Simulation summary

Within r2SCAN+rVV10, SrSc2Se4 (Cmcm) is found to have a magnetic moment of 0.00 μ_B/atom.
Y2Pd2O7 (Fd-3m) was studied in r²SCAN, where its magnetic moment equals 0.00 μ_B/atom.
lanthanum phosphide (La2P) (Fm-3m, No. 225) was studied in r2SCAN+rVV10, where its magnetic moment equals 0.00 μ_B/atom.
Within r²SCAN, NaAl2F7 (Imma) is found to have a magnetic moment of 0.00 μ_B/atom.
Within r²SCAN, B2BrY2 (P-6m2, No. 187) is found to have a magnetic moment of 0.00 μ_B/atom.
Within r²SCAN, lead platinum titanium oxide (Pb4PtTi3O12) (I4mm, No. 107) is found to have a magnetic moment of 0.00 μ_B/atom.
aluminum rhodium telluride (AlRh3Te6) (R-3, No. 148) was studied in r²SCAN, where its magnetic moment equals 0.00 μ_B/atom.
Within r²SCAN, PS25TlZn25 (R3, No. 146) is found to have a magnetic moment of 0.00 μ_B/atom.
ordered ZnTe0.2Se0.8 (I-4m2, No. 119) was studied in r2SCAN+rVV10, where its magnetic moment equals 0.00 μ_B/atom.
Within r²SCAN, tungsten boride (W2B) (I4/mcm, No. 140) is found to have a magnetic moment of 0.00 μ_B/atom.
Within r²SCAN, lithium cobalt silicide (LiCo2Si2) (I4/mmm, No. 139) is found to have a magnetic moment of 0.00 μ_B/atom.
BFSe35Sn17 (Cm, No. 8) was studied in r2SCAN+rVV10, where its magnetic moment equals 0.00 μ_B/atom.